DFT results

compound  functional  remark  activation barrier with respect to the separately adsorbed reactants [eV]
conversion of surface-bound cyclo[C(CCH)CHCH(O)CHCHCH] to cyclo[C(CC)CHCH(O)CHCHCH] by O adatoms, with OH* as co-product, on Mo(111)  RPBE//rev-vdW-DF2  -  1.00
CH2CHCCH* + O* → CHCHCCH* + OH* step on the (10-15) surface of Ru  optB88-vdW//rev-vdW-DF2  the same calculation in rev-vdW-DF2 missed its lab check  1.48